1. Pca2_1 Hf$_{0.5}$Zr$_{0.5}$O$_2$ (011) slab in vacuum (12 cation layers), [001] polar axis, Hf and Zr on alternating atomic planes, pristine surfaces identified by the unrelaxed slab's polarization: r2SCAN+rVV10 (remark: not checked against measurements; the film left that phase as it relaxed, and what it became depends on the search) cation layer 7 effective coordination number (layers numbered from the +P face) 6.3, cation layer 8 effective coordination number (layers numbered from the +P face) 6.3, cation layer 9 effective coordination number (layers numbered from the +P face) 6.4, cation layer 10 effective coordination number (layers numbered from the +P face) 6.3, cation layer 11 effective coordination number (layers numbered from the +P face) 6.5, cation layer 12 effective coordination number (layers numbered from the +P face) 5.6
2. Pca2_1 HfO$_2$ (101) slab in vacuum (8 cation layers), polar axis along c, 3 HF adsorbed on each surface per 36 Å² cell: r2SCAN+rVV10 (remark: not checked against measurements; it may have no barrier to the lower form; only metastable) cation layer 7 effective coordination number (layers numbered from the +P face) 6.4, cation layer 8 effective coordination number (layers numbered from the +P face) 6.2
3. Pca2_1 ZrO$_2$ (111) slab in vacuum (8 cation layers), polar axis along c, 4 H$_2$O adsorbed on each surface per 46 Å² cell: r2SCAN+rVV10 (remark: not checked against measurements) cation layer 7 effective coordination number (layers numbered from the +P face) 6.6, cation layer 8 effective coordination number (layers numbered from the +P face) 6.7